Compound  Symmetry  System  Method  Remark  Result
Ge–Ge bond oxidation in Ge(GeH₃)₂(OH)-GeH₃ (a germanium cluster model) by H₂SO₅ in aqueous solution  -  3 more explicit waters, c(etchant) = 1 mol/L, etchant preassembled, oxidation in one step  ωB97M-V/SMD//B3LYP-D4  this method missed its lab check; probably too high, as this functional overestimates saddles with a long O-O bond  Gibbs energy of the transition state relative to the separated reactants (2 Ge-O bonds form, Ge-Ge breaks, O-O breaks and H transfer, 25 °C) 107.7 kJ mol⁻¹
bare (0001)-oriented Ru  -  band of the up-and-down vibration of H bonded to three Ru (mixed with the in-plane vibration of H bonded to three Ru; one mode per cell) at the reacting site before the step SiH3* → SiH2* + H* (earlier: SiH4 dissociates at its bond to H), cell area 1.0 nm²  rev-vdW-DF2  such values missed their lab check in r2SCAN+rVV10; other bonds also changed, which the equation doesn't show  vibrational frequency in the harmonic approximation 1248 cm^-1
Mo₃Si (trimolybdenum silicide)  Pm3̄n, no. 223  K_Mo defect, Δμ_i ≤ 0 and vacancy E_f ≥ 0 as the only bounds on the rich limits, no limits from other compounds  RPBE on r2SCAN geometries  not checked against measurements  heat of solution of bulk potassium at the Mo-rich limit 6.68 eV; heat of solution of bulk potassium at the Si-rich limit 6.27 eV
bilayer of ZrSSe (Se-Zr-S from the bottom) on ZrSSe (S-Zr-Se from the bottom) sliding from AbC AcB to AbC BaC stacking  -  stacking order: bottom → top, anions: uppercase  rev-vdW-DF2  not checked against measurements; sensitive to the choice of valence shells  shear domain wall energy γ_DW from the Frenkel-Kontorova model 0.657 eV/nm; tensile domain wall energy (Frenkel-Kontorova model) 1.037 eV/nm; tensile domain-wall width w from the Frenkel-Kontorova (FK) model 6.63 nm
amorphous ZrF4  -  ligand transfer F* + TiCl4 → Cl* + TiFCl3, which hands Cl to a top Zr atom (originally bonded to 6 F), 1.39 nm² cell  r2SCAN+rVV10  one site of one small amorphous model  zero-point energy contribution to the activation energy from the adsorbed state -0.01 eV; zero-point vibrational energy correction to the TS energy, with separated reactants as the zero of energy 0.03 eV; ZPE correction to the adsorption energy before reaction 0.04 eV; ZPE(separated products) − ZPE(separated reactants) 0.00 eV
rhombohedral bismuth(III) selenide  -  I_Se defect, substitutional on Wyckoff letter c (multiplicity 6), bismuth coordination number 3, mean neighbour distance 2.85 Å  HSE06 + a hydrogenic model with r2SCAN's band mass  spin-orbit coupling matters here, and is left out; this method missed its lab check  (1+/0) charge transition level above the VBM 0.84 eV; donor ionization energy (1+/0) 0.00 eV
cubic yttria  Ia3̄, no. 206  Fe_Y defect, charge -1, spin 2, on the Y site with 6 O at a mean 2.28 Å, about Ci symmetry  DD-PBE0 on HSE06 geometries  -  combined contribution of all iron atoms to the net spin magnetisation 3.77 electrons; combined contribution of all oxygen atoms to the net spin magnetisation 0.22 electrons; combined contribution of all yttrium atoms to the net spin magnetisation 0.01 electrons
Ni2Si  Pnma  V migration by the vacancy mechanism, on Ni's site, paired with a vacancy of Ni, axes b < a < c  optB86b-vdW on r2SCAN geometries  -  V magnetic moment at the saddle point 0 Bohr magnetons